* non-crystalline SiAsTe (atomic ratio Si:As:Te = 8:16:76): a learned potential specific mass 5.333 g/cm³, total atom concentration 28.879 atoms/nm³, average coordination 2.532
* non-crystalline Al21.6Hf8.9La6.2Sr1.9O61.4: r2SCAN+rVV10 (remark: a learned potential made the glass) gravimetric density 5.435 g/cm³, elastic modulus (E) 116.805 GPa, mean number of nearest neighbours around a cation 5.440, average nearest-neighbor bond length 2.079 angstrom, ΔEf -3.449 eV atom⁻¹
* non-crystalline Ti24.7Al5.8Bi2.1Nb1.7O65.6: r2SCAN+rVV10 (remark: a learned potential made the glass) gravimetric density 4.348 g/cm³, elastic modulus (E) 130.271 GPa, mean number of nearest neighbours around a cation 5.652, average nearest-neighbor bond length 1.968 angstrom, ΔEf -3.158 eV atom⁻¹
* non-crystalline AgGeTe (atomic ratio Ag:Ge:Te = 19:20:61): r2SCAN+rVV10 (remark: a learned potential made the glass) specific mass 6.26 g/cm³
* non-crystalline InTeSe (atomic ratio In:Te:Se = 18:70:12): r2SCAN+rVV10 (remark: a learned potential made the glass) specific mass 5.73 g/cm³
* amorphous Si60Ba29Zr11 oxynitride with 19% N: r2SCAN+rVV10 (remark: a learned potential made the glass) gravimetric density 3.896 g/cm³, elastic modulus (E) 74.212 GPa, mean number of nearest neighbours around a cation 5.278, average nearest-neighbor bond length 2.223 angstrom, ΔEf -2.808 eV atom⁻¹
* non-crystalline GeSbTeSe (atomic ratio Ge:Sb:Te:Se = 36:16:31:17): r2SCAN+rVV10 (remark: a learned potential made the glass) specific mass 5.41 g/cm³
* non-crystalline Mg25.4Si20O33.3N21.3: a learned potential specific mass 2.839 g/cm³, total atom concentration 85.082 atoms/nm³, mean cation co-ordination number 4.418
* non-crystalline Sn25.5Ga5.9In3.5O65.1: r2SCAN+rVV10 (remark: a learned potential made the glass) gravimetric density 6.306 g/cm³, elastic modulus (E) 119.250 GPa, mean number of nearest neighbours around a cation 5.665, average nearest-neighbor bond length 2.054 angstrom, ΔEf -1.769 eV atom⁻¹
* amorphous Sn53Ga38Zn9 oxide: r2SCAN+rVV10 (remark: a learned potential made the glass) specific mass 6.17 g/cm³
* non-crystalline GeAsSbSe (atomic ratio Ge:As:Sb:Se = 6:6:13:75): r2SCAN+rVV10 (remark: a learned potential made the glass) specific mass 4.59 g/cm³
* non-crystalline Al36.7Ti2.8O60.6: r2SCAN+rVV10 (remark: a learned potential made the glass) gravimetric density 3.228 g/cm³, elastic modulus (E) 157.801 GPa, mean number of nearest neighbours around a cation 4.664, average nearest-neighbor bond length 1.822 angstrom, ΔEf -3.228 eV atom⁻¹
* non-crystalline Hf19.7Zr11.3Al4.2O57.6N7.1: r2SCAN+rVV10 (remark: a learned potential made the glass) specific mass 7.61 g/cm³
* non-crystalline Hf19.5Y6.7Nb5.4Zr2O66.4: r2SCAN+rVV10 (remark: a learned potential made the glass) specific mass 7.72 g/cm³
* non-crystalline GeSiTeSe (atomic ratio Ge:Si:Te:Se = 25:9:16:50): r2SCAN+rVV10 (remark: a learned potential made the glass) gravimetric density 4.314 g/cm³, elastic modulus (E) 18.963 GPa, mean coordination number ⟨r⟩ 2.660, average nearest-neighbor bond length 2.424 angstrom, ΔEf -0.185 eV atom⁻¹
* a-FeAlB (atomic ratio Fe:Al:B = 72:5:23): r2SCAN (remark: a learned potential made the glass) specific mass 7.02 g/cm³